drift-diffusion with the PBEsol/HSE06 barrier run on TiN/HfO2 (2.8 nm)/SiO2 (0.7 nm) gate stack with 3 vacancies in the oxygen plane, 4 vacancies in the contact plane and 4 C in the second plane finished: Vth = 0.623 V, channel charge density = 0.867 10¹²/cm²